Computed values

Within HSE06 + transition-state theory with r²SCAN prefactors, H_i defect in amorphous In-Ga-Zn oxide, cation ratio In:Ga:Zn = 1:3:6 (154-atom sample no. 2) (remark: a learned potential made the glass; the activation energy is too high, to judge by measurements) is found to have an activation energy of the defect's diffusivity (charge +1, 100 to 400 °C) of 1.29 eV and a log10 of the diffusivity's Arrhenius prefactor in cm²/s (charge +1, 100 to 400 °C) of -0.6. Within HISS, the complex formed by a B dopant on a Ga site and a Ga vacancy in wurtzite GaN (P63mc) (net spin 1 μB at charge +2 and 0 μB at charge +1, in a metastable form at charge +1) (remark: the same atoms are lower as another defect; the spin is unsure; may be a broken-symmetry spin state; from an extrapolated curve; such barriers missed their lab check, and real ones can be far lower) is found to have a classical capture barrier from the configuration-coordinate curves (electron capture at charge +2) of 1.92 eV. aqueous [AuBr3(H2O)] (square planar, singlet) was studied in B3LYP-D4/C-PCM with no outer waters, where its highest harmonic wavenumber equals 3739 cm-1. Within scalar-relativistic r²SCAN, the Mg–Ba pair (neutral atoms, isolated) (lowest electronic state found, positive if the Ba end is positive) is found to have a dipole moment (0.2 Å apart) of -1.46 D, a dipole moment (0.25 Å apart) of -0.94 D, a dipole moment (0.3 Å apart) of -4.08 D, a dipole moment (0.35 Å apart) of -3.67 D, a dipole moment (0.4 Å apart) of -3.13 D and a dipole moment (0.45 Å apart) of -1.44 D.